With HSE06, we obtain for substitutional Pt on the Ba site in tetragonal perovskite barium titanate (remark: the perfect host is probably unstable at 0 K) a distance from the Pt atom to its nearest neighbour, O (charge +6) of 1.93 Å, a displacement of the Pt atom from the lattice site (charge +6) of 0.94 Å, a distance from the Pt atom to its nearest neighbour, O (charge +5) of 1.93 Å, a displacement of the Pt atom from the lattice site (charge +5) of 0.91 Å, a distance from the Pt atom to its nearest neighbour, O (charge +1) of 1.92 Å and a displacement of the Pt atom from the lattice site (charge +1) of 1.44 Å.

With DD-RSH-CAM, we obtain for substitutional Pt on the Zr site in zircon-type ZrSiO4 (remark: this charge state isn't settled) a distance from the Pt atom to its nearest neighbour, O (charge -1) of 2.03 Å, a displacement of the Pt atom from the lattice site (charge -1) of 0.43 Å, a distance from the Pt atom to its nearest neighbour, O (charge -2) of 2.12 Å, a displacement of the Pt atom from the lattice site (charge -2) of 0.01 Å, a distance from the Pt atom to its nearest neighbour, O (charge -3) of 2.27 Å and a displacement of the Pt atom from the lattice site (charge -3) of 0.00 Å.

Calculations on substitutional Pt on the Hf site in ordered Hf0.5Zr0.5O2 (Cmmm) with DD-RSH-CAM yield a distance from the Pt atom to its nearest neighbour, O (charge +2) of 1.96 Å, a displacement of the Pt atom from the lattice site (charge +2) of 0.06 Å, a distance from the Pt atom to its nearest neighbour, O (charge 0) of 2.02 Å, a displacement of the Pt atom from the lattice site (charge 0) of 0.00 Å, a distance from the Pt atom to its nearest neighbour, O (charge -1) of 2.05 Å and a displacement of the Pt atom from the lattice site (charge -1) of 0.00 Å.